Calculated properties

## the aqueous oxidation of the Si-Si bond of Si(OH)-Si at a corner of a ten-atom cage cut from silicon and capped with H, as on a (111) face (a cluster model of silicon) by H2O2 with F⁻, 3 further explicit waters, etchant at 1 mol/L, its parts already together, multistep oxidation
LC-ωPBE-D3(BJ)/SMD//B3LYP-D4 results
remark: this method missed its lab check
Gibbs free energy of activation ΔG‡ at 25 °C for the greatest climb from the reactants or any previously reached minimum: 97.7 kJ mol⁻¹
decadic logarithm of the Eyring–Polanyi rate per bond in s⁻¹ at 25 °C with the pre-formed etchant complex at 1 mol dm⁻³: -4.3

## Al–N bond oxidation in AlCl2(H2O)-NH2 (AlN cluster model) by aqueous H2O2, microsolvated by 3 additional H2O, c(etchant) = 1 mol/L, oxidation in multiple steps
ωB97M-V/SMD//B3LYP-D4 results
remark: this method missed its lab check; B3LYP-D4 and ωB97M-V disagree, so the saddle may be misplaced; probably too high, as this functional overestimates saddles with a long O-O bond; the metal has fewer neighbors than in many solids, so may react far more easily than its film; the metal may hold too few waters; ωB97M-V's barriers on metals are below measured ones
Gibbs free energy of activation ΔG‡ at 25 °C for the greatest climb from the reactants or any previously reached minimum: 164.7 kJ mol⁻¹
log10 of the pseudo-first-order Eyring rate constant per bond in s⁻¹ at 25 °C and 1 mol/L etchant: -16.1